DFT results

According to PBEsol, the Al_i× defect in tetragonal InAl2P3 (space group No. 119) (30-atom cell, from the pure elements) (remark: doubtful: it includes the strain energy of another functional's geometry) has a ΔE_f of 3.55 eV.
At the r2SCAN level, monoclinic PtNi3Ge2Si2 (space group No. 6) shows a D(E) averaged from about 0.4 eV below to about 0.4 eV above E_F of 0.308 states/eV per atom.
According to r2SCAN, a (100)-oriented tetragonal La2Ni2In surface (space group No. 127) (7.5 Å film) has a mean distance to the closest neighbouring atom of 2.591 Å, a distance between the top and bottom atomic planes of the slab of 6.583 Å and a min. internuclear distance of 2.443 Å.
According to PBE, a (110)-oriented B2 RhAl surface (10.6 Å film) has a mean distance to the closest neighbouring atom of 2.562 Å, a distance between the top and bottom atomic planes of the slab of 8.671 Å and a min. internuclear distance of 2.516 Å.
At the r2SCAN level, cubic LaB12 (space group No. 225) shows a cell parameter a of 7.627 Å.
At the MACE-MPA-0 (machine-learned potential) level, SrLaSn8 (space group Amm2) shows an atomic volume of 28.6 Å^3/atom.
According to HSEsol, a (11-20)-oriented trigonal ordered Cd0.5Hg0.5Te surface (space group No. 156) (4.6 Å film) has an electron affinity χ of 3.35 eV.
At the MACE-MPA-0 (machine-learned potential) level, the V_In× defect in hexagonal ScInO3 (space group No. 194) (30-atom cell, from the pure elements) shows a ΔE_f of 6.85 eV.